DFT results

Si substituting for Mo at the (114)[1-10] symmetric tilt grain boundary in C11b MoSi2 (one antisite atom per 0.81 nm²) was studied in RPBE (remark: not checked against measurements; the fracture surfaces are metastable), where its ΔW_sep per antisite atom (Rice-Wang, negative for embrittlement), antisite atom at its as-cleaved position equals -3.24 eV. substitutional Cu on Al sites at the (101)[010] symmetric tilt grain boundary of θ-phase CuAl2 (1 antisite/0.92 nm²) was studied in DFT (PBEsol) (remark: not checked against measurements; a lower structure of the clean boundary exists), where its segregation energy at the free surface minus that at the interface per antisite atom (both negative if bound), for the most stable site on either fracture surface equals 0.46 eV. Within r2SCAN meta-GGA, Si-for-Ni substitution at the (111) twin interface in MnP-type NiSi (1 antisite/1.14 nm²) (remark: not checked against measurements; the cut leaves faces that lie above the crystal's plain ones) is found to have a segregation energy at the free surface minus that at the interface per antisite atom (both negative if bound), for the most stable site on either fracture surface of -1.86 eV, a change in W_sep per unit area, antisite at its most stable site on whichever fracture surface it prefers of -0.26 J/m² and an E_seg,FS (antisite, bulk NiSi substitutional site to most stable site on either fracture surface, negative if bound) of -3.18 eV. Co substituting for Si at the coincidence interface of B20 CoSi(001) with TiN(001) (Γ = 1/0.77 nm⁻² (antisite atoms), 4:9 surface-cell registry, azimuthal rotation 0°, TiN strained -2.4% and -2.4%) was studied in DFT (PBEsol) (remark: the same calculation in r2SCAN missed its lab check; an idealized interface, with no sites tried inside the TiN; the interface was relaxed in a higher electronic state), where its Rice–Wang ΔW_sep per antisite atom, antisite on the CoSi fracture surface (negative = embrittling) equals 1.02 eV. Rh substituting for Al at the Σ5 (310)[001] symmetric tilt grain boundary in CsCl-type RhAl (one antisite atom per 0.84 nm²) was studied in RPBE (remark: not checked against measurements), where its segregation energy at the free surface minus that at the interface per antisite atom (both negative if bound), for the most stable site on either fracture surface equals -0.16 eV. Within r2SCAN meta-GGA, Al substituting for Ni at the coincidence interface of NiAl(110) with Ru(0001) (one antisite atom per 0.93 nm², matched at 8:15 surface cells, rotated by 30°, Ru strained by -0.2% and -2.2%) (remark: this method missed its lab check; an idealized interface, with no sites tried inside the Ru; the conductor would break within itself first) is found to have a Rice–Wang change in ideal work of separation per antisite atom, antisite on the Ru fracture surface (negative if embrittling) of 0.46 eV and a change in the work of separation per area (antisite atom on the Ru fracture surface) of 0.08 J/m². Within r2SCAN meta-GGA, Si substituting for Ti at the metastable form of the coincidence interface of C54 TiSi2(001) with N-terminated TiN(111) (one antisite atom per 1.38 nm², matched at 7:19 surface cells, rotated by 4.2°, TiN strained by -3.1% and -3.6%, with a the shortest axis and c the longest) (remark: this method missed its lab check; an idealized interface, with no sites tried inside the TiN; the clean interface may be only metastable; the fracture surfaces are metastable; the host has moments that may be an artifact; the conductor would break within itself first) is found to have a Rice–Wang ΔW_sep per antisite atom, antisite on the TiN fracture surface (negative = embrittling) of -4.31 eV and a change in W_sep per unit area, antisite on the TiN side after fracture of -0.50 J/m².